First-principles data

- ScNiAl4 [P21/m, #11], Ga replacing Al (4-fold site), 1-in-16 replacement: SG4 substitutional energy -0.02 eV
- AgNO3 [R-3c, #167], Cu replacing Ag, 1-in-6 replacement: DFT-PBEsol substitutional energy 0.05 eV
- TaRuPd2 [P4/mmm], Ni substituting for Ru, 1 in 8: MACE-MPA-0 (machine-learned potential) substitutional energy -0.01 eV
- Pd2TlSe3 [P-3m1], Pb substituting for Tl, 1 in 6: MACE-MPA-0+D3(BJ) (machine-learned potential) substitutional energy -0.11 eV